Simulation summary

| crystal | symmetry | functional | result |
|---|---|---|---|
| rhombohedral Mg-Zn-In compound MgZn17In | R3m | DFT-r2SCAN | mean net atomic charge of Mg from Bader analysis 1.61 e; mean net atomic charge of Zn from Bader analysis -0.11 e; mean net atomic charge of In from Bader analysis 0.21 e |
| orthorhombic nickel zinc silicide (Ni6Zn5Si) | Immm | DFT-r2SCAN | mean net atomic charge of Ni from Bader analysis -0.27 e; mean net atomic charge of Zn from Bader analysis 0.26 e; mean net atomic charge of Si from Bader analysis 0.37 e |
| orthorhombic Sc-Mg-In compound ScMg2In4 | Cmmm | DFT-r2SCAN | mean net atomic charge of Sc from Bader analysis 1.35 e; mean net atomic charge of Mg from Bader analysis 1.42 e; mean net atomic charge of In from Bader analysis -1.05 e |
| monoclinic calcium platinum germanide (Ca3Pt2Ge4) | C2/m | DFT-r2SCAN | mean net atomic charge of Ca from Bader analysis 1.41 e; mean net atomic charge of Pt from Bader analysis -1.33 e; mean net atomic charge of Ge from Bader analysis -0.39 e |